First-principles data

Sr2Au3Sn4Ge in P-4m2 / DFT-r2SCAN / mean density of states in a window of roughly ±0.4 eV centred on EF: 0.324 states/eV per atom
SrPd2Ga in P63/mmc, neutral H interstitial, 32-atom cell / r2SCAN+SOC / mean density of states in a window of roughly ±0.4 eV centred on EF: 0.409 states/eV per atom
tetragonal Pt-Zn-Sn compound Pt9ZnSn2 in P4/mmm / optB88-vdW / mean density of states in a window of roughly ±0.4 eV centred on EF: 0.545 states/eV per atom
α-Ti3C2Si, substitutional La on the Ti site (6-fold site), x_La = 16.7% / mBEEF / mean density of states in a window of roughly ±0.4 eV centred on EF: 0.260 states/eV per atom